aq. reaction forming As(OH)2(OOH) plus As(OH)3 from H2O2 plus As(OH)2(OAs(OH)2), non-ionized species at 1 mol·L⁻¹ in pure water, solvent not modeled explicitly by ωB97M-V/C-PCM//B3LYP-D4 (remark: checked against only a few measurements) → Gibbs free energy of reaction at 25 °C 2.3 kJ mol⁻¹
H2O2 + SiH(SiH3)2(OSiH3) → H2O + SiH(SiH3)(OSiH3)2 (in water), non-ionized species at 1 mol·L⁻¹ in pure water, solvent not modeled explicitly by PBE0-D3(BJ)/SMD//B3LYP-D4 (remark: checked against only a few measurements) → Gibbs free energy of reaction at 25 °C -501.1 kJ mol⁻¹
HF + Si(OH)2(NHSiH3)(CH2SiH3) → SiH3(NH2) + SiF(OH)2(CH2SiH3) (in water), non-ionized species at 1 mol·L⁻¹ in pure water, solvent not modeled explicitly by ωB97M-V/C-PCM//B3LYP-D4 (remark: checked against only a few measurements) → Gibbs free energy of reaction at 25 °C -78.3 kJ mol⁻¹
the aqueous reaction HF + Ge(OH)3(SnH3) → GeF(OH)3 + SnH4, undissociated molecules at 1 mol/L in pure water, no explicit solvent by ωB97M-V/C-PCM//B3LYP-D4 (remark: checked against only a few measurements) → Gibbs free energy of reaction at 25 °C -28.1 kJ mol⁻¹
H2O + SiF(OH)(OSiH3)2 → SiH3(OH) + SiF(OH)2(OSiH3) (in water), non-ionized species at 1 mol·L⁻¹ in pure water, solvent not modeled explicitly by DLPNO-CCSD(T)/CBS//B3LYP-D4 plus ωB97M-V/SMD solvation (remark: checked against only a few measurements) → Gibbs free energy of reaction at 25 °C 6.6 kJ mol⁻¹
HOCl + SiH(OSiH3)3 → HCl + Si(OH)(OSiH3)3 (in water), non-ionized species at 1 mol·L⁻¹ in pure water, solvent not modeled explicitly by DLPNO-CCSD(T)/CBS//B3LYP-D4 plus ωB97M-V/SMD solvation (remark: checked against only a few measurements) → Gibbs free energy of reaction at 25 °C -364.1 kJ mol⁻¹
the aqueous reaction Si(OH)(NH2)2(NHSiH3) + H2O2 → SiH3(NH2) + Si(OH)(NH2)2(OOH), undissociated molecules at 1 mol/L in pure water, no explicit solvent by r²SCAN-D4/SMD//B3LYP-D4 (remark: checked against only a few measurements) → Gibbs free energy of reaction at 25 °C -26.3 kJ mol⁻¹
the aqueous reaction HF + Nb(O)(OH)2(ONb(O)(OH)2) → Nb(O)F(OH)2 + Nb(O)(OH)3, undissociated molecules at 1 mol/L in pure water, no explicit solvent by DLPNO-CCSD(T)/CBS//B3LYP-D4 plus ωB97M-V/SMD solvation (remark: checked against only a few measurements; the continuum hydrates HF too weakly) → Gibbs free energy of reaction at 25 °C -17.0 kJ mol⁻¹
the aqueous reaction NH3 + SiH2(GeH3)2 → SiH2(NH2)(GeH3) + GeH4, undissociated molecules at 1 mol/L in pure water, no explicit solvent by PBE0-D3(BJ)/SMD//B3LYP-D4 (remark: checked against only a few measurements) → Gibbs free energy of reaction at 25 °C -7.1 kJ mol⁻¹
CH3C(O)OOH + SiH2F(SiH3) → CH3COOH + SiH2F(OSiH3) (in water), non-ionized species at 1 mol·L⁻¹ in pure water, solvent not modeled explicitly by ωB97M-V/SMD//B3LYP-D4 (remark: checked against only a few measurements) → Gibbs free energy of reaction at 25 °C -539.2 kJ mol⁻¹, ΔE_elec of reaction -548.0 kJ mol⁻¹
H2O2 + GeH2(GeH3)2 → GeH(OOH)(GeH3)2 + H2 (in water), non-ionized species at 1 mol·L⁻¹ in pure water, solvent not modeled explicitly by r²SCAN-D4/SMD//B3LYP-D4 (remark: checked against only a few measurements) → Gibbs free energy of reaction at 25 °C 3.3 kJ mol⁻¹
formation of P(O)(OH)2(OSiH(OH)2) and SiH3(OH) from H3PO4 and SiH(OH)2(OSiH3) in water, non-ionized species at 1 mol·L⁻¹ in pure water, solvent not modeled explicitly by ωB97M-V/C-PCM//B3LYP-D4 (remark: checked against only a few measurements) → Gibbs free energy of reaction at 25 °C 10.7 kJ mol⁻¹
the aqueous reaction H3PO4 + Ta(O)(OH)2(OTa(O)(OH)2) → Ta(O)(OH)2(OP(O)(OH)2) + Ta(O)(OH)3, undissociated molecules at 1 mol/L in pure water, no explicit solvent by ωB97M-V/C-PCM//B3LYP-D4 (remark: checked against only a few measurements) → Gibbs free energy of reaction at 25 °C 9.5 kJ mol⁻¹
CH3C(O)OOH + Si(GeH3)2(OSiH3)2 → CH3COOH + Si(GeH3)(OGeH3)(OSiH3)2 (in water), non-ionized species at 1 mol·L⁻¹ in pure water, solvent not modeled explicitly by LC-ωPBE-D3(BJ)/SMD//B3LYP-D4 (remark: checked against only a few measurements) → Gibbs free energy of reaction at 25 °C -471.2 kJ mol⁻¹
HF + GeH(GeH3)2(SiH3) → GeHF(GeH3)(SiH3) + GeH4 (in water), non-ionized species at 1 mol·L⁻¹ in pure water, solvent not modeled explicitly by r²SCAN-D4/SMD//B3LYP-D4 (remark: checked against only a few measurements; the continuum hydrates HF too weakly) → Gibbs free energy of reaction at 25 °C -12.9 kJ mol⁻¹
Si(CH3)4 + H2O → CH4 + Si(OH)(CH3)3 (in water), non-ionized species at 1 mol·L⁻¹ in pure water, solvent not modeled explicitly by PBE0-D3(BJ)/SMD//B3LYP-D4 (remark: checked against only a few measurements) → Gibbs free energy of reaction at 25 °C -93.5 kJ mol⁻¹
HF + Si(OH)(SiH3)3 → SiF(OH)(SiH3)2 + SiH4 (in water), non-ionized species at 1 mol·L⁻¹ in pure water, solvent not modeled explicitly by ωB97M-V/SMD//B3LYP-D4 (remark: checked against only a few measurements; the continuum hydrates HF too weakly) → Gibbs free energy of reaction at 25 °C -133.3 kJ mol⁻¹, ΔE_elec of reaction -126.2 kJ mol⁻¹
the aqueous reaction H2O + SiF(OH)(SiH3)2 → SiF(OH)2(SiH3) + SiH4, undissociated molecules at 1 mol/L in pure water, no explicit solvent by DLPNO-CCSD(T)/CBS//B3LYP-D4 plus ωB97M-V/SMD solvation (remark: checked against only a few measurements) → Gibbs free energy of reaction at 25 °C -125.1 kJ mol⁻¹
NH2OH + Si(NH2)3(NHSiH3) → Si(NH2)3(ONH2) + SiH3(NH2) (in water), non-ionized species at 1 mol·L⁻¹ in pure water, solvent not modeled explicitly by LC-ωPBE-D3(BJ)/SMD//B3LYP-D4 (remark: checked against only a few measurements) → Gibbs free energy of reaction at 25 °C -22.6 kJ mol⁻¹
aq. reaction forming SiF(OH)3 plus SiH3(CH2SiH3) from HF plus Si(OH)3(CH(SiH3)2), non-ionized species at 1 mol·L⁻¹ in pure water, solvent not modeled explicitly by r²SCAN-D4/SMD//B3LYP-D4 (remark: checked against only a few measurements; the continuum hydrates HF too weakly) → Gibbs free energy of reaction at 25 °C -133.1 kJ mol⁻¹
Si(OH)3(NH2) + H2O → NH3 + Si(OH)4 (in water), non-ionized species at 1 mol·L⁻¹ in pure water, solvent not modeled explicitly by r²SCAN-D4/SMD//B3LYP-D4 (remark: checked against only a few measurements) → Gibbs free energy of reaction at 25 °C -47.3 kJ mol⁻¹
the aqueous reaction SiF(OSiH3)3 + H2O2 → HF + Si(OOH)(OSiH3)3, undissociated molecules at 1 mol/L in pure water, no explicit solvent by LC-ωPBE-D3(BJ)/SMD//B3LYP-D4 (remark: checked against only a few measurements; the continuum hydrates HF too weakly) → Gibbs free energy of reaction at 25 °C 58.4 kJ mol⁻¹
SiH(OH)(NH2)(SiH3) + H2O2 → Si(OH)2(NH2)(SiH3) + H2O (in water), non-ionized species at 1 mol·L⁻¹ in pure water, solvent not modeled explicitly by r²SCAN-D4/SMD//B3LYP-D4 (remark: checked against only a few measurements) → Gibbs free energy of reaction at 25 °C -442.2 kJ mol⁻¹
the aqueous reaction Si(OH)2(OSiH3)(C(CH3)3) + H2O → Si(OH)3(C(CH3)3) + SiH3(OH), undissociated molecules at 1 mol/L in pure water, no explicit solvent by r²SCAN-D4/SMD//B3LYP-D4 (remark: checked against only a few measurements) → Gibbs free energy of reaction at 25 °C 5.0 kJ mol⁻¹
aqueous reaction H4O6Si4 (SMILES O1[SiH]2O[SiH]3O[SiH]1O[SiH](O2)O3) + H3PO4 → H7O10PSi4 (SMILES O=P(O)(O)O[SiH]1O[SiH]2O[SiH](O)O[SiH](O2)O1), non-ionized species at 1 mol·L⁻¹ in pure water, solvent not modeled explicitly by LC-ωPBE-D3(BJ)/SMD//B3LYP-D4 (remark: checked against only a few measurements) → Gibbs free energy of reaction at 25 °C -53.7 kJ mol⁻¹
the aqueous reaction HF + Ge(GeH3)4 → GeF(GeH3)3 + GeH4, undissociated molecules at 1 mol/L in pure water, no explicit solvent by ωB97M-V/C-PCM//B3LYP-D4 (remark: checked against only a few measurements) → Gibbs free energy of reaction at 25 °C -5.8 kJ mol⁻¹
HCl + GeF3(OSiH3) → SiH3(OH) + GeF3Cl (in water), non-ionized species at 1 mol·L⁻¹ in pure water, solvent not modeled explicitly by DLPNO-CCSD(T)/CBS//B3LYP-D4 plus ωB97M-V/SMD solvation (remark: checked against only a few measurements) → Gibbs free energy of reaction at 25 °C -13.7 kJ mol⁻¹
the aqueous reaction HF + SiH2(SiH3)2 → SiH2F(SiH3) + SiH4, undissociated molecules at 1 mol/L in pure water, no explicit solvent by ωB97M-V/SMD//B3LYP-D4 (remark: checked against only a few measurements; the continuum hydrates HF too weakly) → Gibbs free energy of reaction at 25 °C -104.9 kJ mol⁻¹, ΔE_elec of reaction -98.1 kJ mol⁻¹
the aqueous reaction SiCl4 + H2O → HCl + SiCl3(OH), undissociated molecules at 1 mol/L in pure water, no explicit solvent by r²SCAN-D4/SMD//B3LYP-D4 (remark: checked against only a few measurements) → Gibbs free energy of reaction at 25 °C -27.1 kJ mol⁻¹
SiF3(SiH3) + H2O → SiF3(OH) + SiH4 (in water), non-ionized species at 1 mol·L⁻¹ in pure water, solvent not modeled explicitly by DLPNO-CCSD(T)/CBS//B3LYP-D4 plus ωB97M-V/SMD solvation (remark: checked against only a few measurements) → Gibbs free energy of reaction at 25 °C -119.0 kJ mol⁻¹
H2O + Si(OH)2(CH2SiH3)2 → SiH3(CH3) + Si(OH)3(CH2SiH3) (in water), non-ionized species at 1 mol·L⁻¹ in pure water, solvent not modeled explicitly by DLPNO-CCSD(T)/CBS//B3LYP-D4 plus ωB97M-V/SMD solvation (remark: checked against only a few measurements) → Gibbs free energy of reaction at 25 °C -97.0 kJ mol⁻¹
aqueous reaction H2O + [BF(OH)2(OSiH3)]⁻ → [BF(OH)3]⁻ + SiH3(OH), non-ionized species at 1 mol·L⁻¹ in pure water, solvent not modeled explicitly by DLPNO-CCSD(T)/CBS//B3LYP-D4 plus ωB97M-V/SMD solvation (remark: checked against only a few measurements) → Gibbs free energy of reaction at 25 °C 7.3 kJ mol⁻¹